| Formula | Symmetry | System | Functional | Remark | Result |
|---|---|---|---|---|---|
| Si on Ti's site in a stack of amorphous HfO2 and amorphous SiO2 between TiN(001) electrodes with 1.7 more O per nm² | - | in the electrode's outer plane at interface 1 (with the amorphous HfO2), at a site bonded to 5 N + 1 O, 8.6×10¹³ per cm² | LAK | one site in one model | Bader charge of the Si atom 3.16 e |
| ordered Hf$_{0.5}$Zr$_{0.5}$O$_{2}$ | P$\bar{1}$ | Si$_\text{Hf}$, an ordered alloy | DFT-r2SCAN | this charge state isn't settled | Bader charge of the Si atom (defect charge +4) 3.31 e |